[DFT-r2SCAN] Lu₃S₄ in C2/m: crystallographic density Dx = 6.888 g/cm³, mean nearest-neighbour (NN) spacing = 2.653 Å, unit-cell parameter a = 12.62 Å, b lattice parameter = 3.823 Å, lattice constant c = 6.658 Å, interaxial angle β in the conventional cell = 101.4 degrees
[r²SCAN+rVV10] PdSeBr in C2/m: crystallographic density Dx = 6.063 g/cm³, mean nearest-neighbour (NN) spacing = 2.442 Å, unit-cell parameter a = 13.38 Å, b lattice parameter = 3.534 Å, lattice constant c = 7.314 Å, interaxial angle β in the conventional cell = 122.8 degrees